Simulation summary

B2GP-PLYP-D3(BJ)//ωB97X-D3(BJ) run on gas-phase dissociative electron attachment e⁻ + GeMe3(acac) → GeMe2(acac) + CH3⁻, acac: acetylacetonato (remark: not checked against measurements) finished: thermochemical threshold at 0 K = 2.51 eV
HSE06//r2SCAN+rVV10 run on 4H-SiC(0001), with one H on each top Si atom, after adsorbing 24.4 O per nm², reaction H2O(g) → O(surface) + H2(g), 0.98 nm² cell (remark: r2SCAN+rVV10 missed its lab check on metals; a rebuilt layer, which a real surface needn't reach; on the hexagonally stacked one of this polytype's two terraces) finished: cumulative average reaction energy up to this coverage, starting from zero = -0.94 eV
ωB97M(2)//PBE0-D3(BJ) run on gas-phase reaction BBr3(PMe3) → BBr3 + PMe3 (remark: this method missed its lab check) finished: bond-breaking enthalpy at 298 K = 147.9 kJ/mol
PBEsol on r2SCAN+rVV10 geometries run on free-standing HfO₂ slab (parent phase: polar orthorhombic Pca21, orientation: (011), cation layers: 8), polar axis [001], NH occupying surface O sites at a coverage of 1 per 37 Å² on each face (remark: not checked against measurements) finished: energy of the parent bulk crystal relative to the bulk monoclinic (P21/c) phase = 60.0 meV per cation
rev-vdW-DF2 run on surface reaction BHOC(CH₃)(CHC(CH₃)(O))_ads → acac_ads + BH_ads on Ir(111), acac: acetylacetonate (remark: not checked against measurements) finished: reaction energy at infinite separation of the adsorbed species = 0.06 eV
transition-state theory on r2SCAN+rVV10 run on organosilicate glass (SiCOH) with one methyl group to three Si (modelled as Si30C10O55H30), reaction Si-CH3 + NH3 → Si-NH2 + CH4 of one molecule with one Si-CH3 bond, at one 1.84 Å bond picked for a low transition state, with the attacked Si bonded to 3 O and 1 C, and the leaving C to 3 H and 1 Si at angles of 107°, 113° and 114° to the bond (remark: not checked against measurements; the glass is a bond-switching model; may be several orders of magnitude too high; no tunnelling or back reaction) finished: log10 of the first-order rate constant in s⁻¹ at 25 °C for a molecule adjacent to the bond = -17.8, log₁₀ k_eff (effective rate per bond in s⁻¹, equilibrium with 1 bar gas, 25 °C) = -24.9
RPBE at r2SCAN's lattice run on diamond cubic silicon, Au-H pair (Au_Si–Hᵢ), charge -1, C1 but nearly Cs symmetry, local vibrational mode: the only one, mainly a stretch of Au-H finished: ω_harm (64-site cell, 1 k-point) = 1790 cm-1
DFT (PBEsol) run on polar orthorhombic (Pca21) Hf0.5Zr0.5O2 with Gd on 12.5% of the cation sites and compensating vacancies on 3.12% of the O sites, (111) film at +2% biaxial strain, one quasi-random Hf14Zr14Gd4O62 cell, single domain, axis 1 the long one and 3 along the polarization as counted from fluorite (remark: not checked against measurements; the polar phase is strongly distorted) finished: e31 piezoelectric coefficient = -0.21 C/m², e32 piezoelectric coefficient = -1.68 C/m², e15 piezoelectric coefficient = 0.00 C/m², e24 piezoelectric coefficient = 1.06 C/m²
ωB97M-V//ωB97X-D3(BJ) run on gaseous Ta(O)H(OiPr)2, name: hydridodiisopropoxooxotantalum finished: energy change of the cation on relaxation from the neutral geometry (with rearrangement) = -3.32 eV
harmonic transition-state theory on rev-vdW-DF2 run on H-transfer step from adsorbed CH₃CH₂CHC to the Mo(110) surface, CH₃CH₂CHC* → CH₃CHCHC* + H* (remark: this method missed its lab check on barriers) finished: log10 of the rate constant of the forward reaction in s⁻¹ at 200 °C = 10.9, log10 of the rate constant of the forward reaction in s⁻¹ at 300 °C = 11.3, log10 of the rate constant of the forward reaction in s⁻¹ at 400 °C = 11.5, base-10 logarithm of the per-site reverse rate constant in s⁻¹ at 300 °C and unit coverages = 6.1
DFT (PBEsol) run on Y-doped wurtzite AlN with Y on 8.33% of cation sites, (0001) film, equibiaxial strain -3%, one SQS realization, cell contents Al₄₄Y₄N₄₈ (remark: the same calculation in r2SCAN+rVV10 missed its lab check) finished: in-plane optical dielectric constant (perpendicular to c) = 4.82, electronic contribution-only relative permittivity ε_∞,33, 3 ∥ c = 5.07
r2SCAN meta-GGA run on monoclinic zirconium dioxide [P2₁/c], Hf-H pair (Hf_Zr–Hᵢ), charge +1, C1 symmetry, local vibrational mode: the 2nd highest of 2, a bend or wag of H across its bond to O finished: fraction of the mode's kinetic energy localized on the defect's H atom = 0.88, fraction of the mode's kinetic energy on one O atom 0.98 Å from the defect H atom = 0.07
r2SCAN meta-GGA run on chlorine in fcc copper at the (111)/(-1-15)[1-10] asymmetric tilt boundary (Σ = 9), Γ = 1/1.00 atoms/nm² (remark: only its sign was checked against measurements) finished: Rice-Wang strengthening energy per solute atom (positive = strengthening, negative = embrittling), solute left at its as-cleaved site = -2.38 eV, solute-induced change in work of separation, without solute migration to a more stable surface site = -0.38 J m⁻²
r2SCAN-D4//ωB97X-D3(BJ) run on gaseous TaCl(NMe2)⁻, triplet, anion of: chloro(dimethylamido)tantalum (remark: the singlet is spin-contaminated, so the true gap is probably about twice this; a ground state's spin is unsure) finished: electronic energy difference (singlet minus triplet) = -0.06 eV
RPBE on rescaled r2SCAN geometries run on Ag (silver) [Fm-3m], free-standing (110) nanofilm (thickness 0.44 nm), thickness of 3 atomic planes finished: N(E_F) = 0.322 states/(eV atom)
r2SCAN-D4/SMD//B3LYP-D4 run on the aqueous cleavage of the Hf-O bond of HfF3-OSi(OH)3 (a cluster model of a silicate of Hf) by water, 3 further explicit waters, in pure water, hydrolysis (remark: this method missed its lab check; rough, as its top isn't a saddle; the metal has fewer neighbors than in many solids, so may react far more easily than its film; the metal may hold too few waters; ωB97M-V's barriers on metals are below measured ones; forms with a further bridge, which can be much lower, were left out) finished: largest free energy barrier at 25 °C measured from the reactants or any preceding minimum = 63.3 kJ/mol, base-10 logarithm of the per-bond Eyring rate (s⁻¹) in neat water at 25 °C = 1.7
DFT-LDA run on Pca2₁ ZrO₂ with La on 12.5% and Ta on 12.5% of the cation sites, stress-free, Zr₂₄La₄Ta₄O₆₄ SQS supercell, one configuration finished: average clamped static dielectric constant = 32.5, static relative permittivity ε_r along the long axis a at constant strain = 23.6, clamped static relative permittivity along b = 31.8, static dielectric constant along the polar c axis at fixed strain = 42.0
ωB97X-D3(BJ) run on gaseous RuBr(CO)4, name: bromotetracarbonylruthenium finished: E_ZPE = 0.929 eV
HSE06 on r2SCAN+rVV10 geometries run on layered hexagonal (held flat) AlN with Y on 16.7% of the cation sites, clamped to the wurtzite phase's (0001) plane at -2% biaxial strain, one quasi-random Al40Y8N48 cell (remark: this method missed its lab check) finished: computed bandgap (counting any defect levels) = 3.79 eV
scalar-relativistic Hartree-Fock run on an isolated pair of neutral As and Rb atoms, lowest electronic state found, head-on collision, by centre-of-mass energy (remark: not checked against measurements) finished: distance of closest approach at 1000 eV = 0.616 Å, distance of closest approach at 3000 eV = 0.431 Å
harmonic transition-state theory on RPBE//rev-vdW-DF2 run on H-transfer step from adsorbed SiH₂F₂ to the W(110) surface, SiH₂F₂* → SiHF₂* + H* (remark: it probably has a faster way to split) finished: log10 of the rate constant of the forward reaction in s⁻¹ at 200 °C = 11.7, log10 of the rate constant of the forward reaction in s⁻¹ at 300 °C = 11.9, log10 of the rate constant of the forward reaction in s⁻¹ at 400 °C = 12.1, base-10 logarithm of the per-site reverse rate constant in s⁻¹ at 300 °C and unit coverages = 10.9, log10 of the probability of reaction per surface impingement from the gas at 300 °C = 0.0
HSE06 on r2SCAN geometries run on In-Zn-O in the amorphous phase (In:Zn at. ratio 2:1), O atom (bonded to 3 In and 1 Zn at 2.08 to 2.19 Å), melt-quench model no. 1, without defects (remark: such values missed their lab check; a learned potential made the glass) finished: C_Q (e²qQ/h) of ¹⁷O = 1.71 MHz
r2SCAN meta-GGA run on Pca2₁ ZrO₂ with 6.25% La on cation sites and 3.12% F on anion sites, σ = 0, Zr₃₀La₂O₆₂F₂ SQS (one configuration), monodomain, direction 1 = longest axis, direction 3 = +P defined from the fluorite structure (remark: not checked against measurements) finished: e33 piezoelectric coefficient = -1.51 C/m², e31 piezoelectric coefficient = -2.02 C/m², e32 piezoelectric coefficient = -1.67 C/m², e15 piezoelectric coefficient = -0.32 C/m², e24 piezoelectric coefficient = 0.78 C/m²
ωB97M-V//ωB97X-D3(BJ) run on the gas-phase dissociative ionization e⁻ + Pt(CO)2(PF3) → Pt(CO)2 + PF3⁺ + 2 e⁻ (remark: not checked against measurements) finished: thermochemical threshold at 0 K = 12.45 eV